{"compound": "cubic Sc3SnB", "space_group": "Pm-3m", "method": "r²SCAN", "minimum over directions of the r2SCAN phonon-limited resistivity ρ at 300 K [uOhm cm]": 55.75, "r2SCAN electrical resistivity anisotropy ratio (max/min)": 1, "phonon contribution to the resistivity at 77 K (Ziman formula, r2SCAN meta-GGA) [uOhm cm]": 6.12, "phonon-limited (1/ρ)(dρ/dT) at T = 300 K from r2SCAN [% per K]": 0.42, "Drude relaxation time at 300 K (r2SCAN) [fs]": 38.0, "r2SCAN plasma frequency [eV]": 1.52}
{"compound": "cubic LiMg2Ga", "space_group": "Fm-3m", "method": "r²SCAN", "minimum over directions of the r2SCAN phonon-limited resistivity ρ at 300 K [uOhm cm]": 26.29, "r2SCAN electrical resistivity anisotropy ratio (max/min)": 1, "phonon contribution to the electrical resistivity at 77 K (Ziman formula) [uOhm cm]": 4.29, "phonon-limited (1/ρ)(dρ/dT) at T = 300 K from r2SCAN [% per K]": 0.36, "Drude relaxation time at 300 K (r2SCAN) [fs]": 13.1, "r2SCAN plasma frequency [eV]": 3.77}